Computed values

We ran r2SCAN meta-GGA on a Si dangling bond (backed by two Si and one Ge) with added Cl near the interface of HfO2/SiO2 on Si0.5Ge0.5(001) strained to Si (d = 0.6 Å into Si0.5Ge0.5, measured from interface 1 (SiO2 on the upper (001) face of Si0.5Ge0.5)) (remark: one site in one model; the site was built around H, so may be tight; a lower structure may be missing; not checked against measurements) and found that its ΔE_rxn for passivation at EF = (EC + EV)/2 of Si0.5Ge0.5 (molecular Cl2 reservoir, negative = exothermic) is -2.74 eV and its passivation ΔE (exothermic negative) for reaction with HCl giving off 1/2 H2, Fermi level at gap center of Si0.5Ge0.5 is -1.77 eV. We ran HSE06 hybrid DFT on a near-interface Si dangling bond (three N neighbours) with an extra Cl, Si3N4 on polar-face Al0.25Ga0.75N (interface 2, Al0.25Ga0.75N (000-1) (N face)/amorphous Si3N4, d = 1.0 Å into the Si3N4) (remark: one site in one model; the site was built around H, so may be tight; a lower structure may be missing; not checked against measurements) and found that its ΔE_rxn for passivation at EF = (EC + EV)/2 of Al0.25Ga0.75N (molecular Cl2 reservoir, negative = exothermic) is -1.05 eV and its passivation ΔE (exothermic negative) for reaction with HCl giving off 1/2 H2, Fermi level at gap center of Al0.25Ga0.75N is -0.07 eV.